crystal; space group; system; theory; result
cubic Fe2RuPb; Fm-3m, #225; (110) surface plane, 4.3-Å-thick slab; PBEsol; "average nearest-neighbor distance 2.528 angstrom; distance between the top and bottom atomic planes of the slab 3.385 angstrom; min. internuclear distance 2.411 angstrom"
monoclinic ordered Sn0.75Ge0.25; C2/c, #15; (001) surface plane, 4.0-Å-thick slab; PBEsol; "average nearest-neighbor distance 2.821 angstrom; distance between the top and bottom atomic planes of the slab 2.613 angstrom; min. internuclear distance 2.759 angstrom"
tetragonal YSc4N5; I4/mmm, #139; (110) surface plane, 6.9-Å-thick slab; PBEsol; "average nearest-neighbor distance 2.192 angstrom; distance between the top and bottom atomic planes of the slab 4.828 angstrom; min. internuclear distance 2.152 angstrom"
trigonal ordered InP0.5Sb0.5; P3m1, #156; (11-20) surface plane, 4.4-Å-thick slab; PBEsol; "average nearest-neighbor distance 2.558 angstrom; distance between the top and bottom atomic planes of the slab 3.167 angstrom; min. internuclear distance 2.485 angstrom"
ScB2; -; (11-20) slab, around 11 angstroms thick, outermost scandium swapped out for aluminum; PBEsol; "average nearest-neighbor distance 1.979 angstrom; vertical height h between the lowest and highest atoms 9.122 angstrom; nearest-neighbour separation between a substitutional atom and the host film 2.427 angstrom"
rhombohedral ordered Ga0.4Al0.6P0.8As0.2; R3m, #160; (11-20) surface plane, 7.9-Å-thick slab; PBE; "average nearest-neighbor distance 2.362 angstrom; distance between the top and bottom atomic planes of the slab 6.707 angstrom; min. internuclear distance 2.334 angstrom"
alpha-WSi2; -; (001) surface plane, 3.9-Å-thick slab; PBEsol; "average nearest-neighbor distance 2.520 angstrom; distance between the top and bottom atomic planes of the slab 2.487 angstrom; min. internuclear distance 2.487 angstrom"
orthorhombic ordered Ta0.5Nb0.5Ga3; Cmme, #67; (110) surface plane, 9.2-Å-thick slab; PBE; "average nearest-neighbor distance 2.655 angstrom; distance between the top and bottom atomic planes of the slab 7.673 angstrom; min. internuclear distance 2.583 angstrom"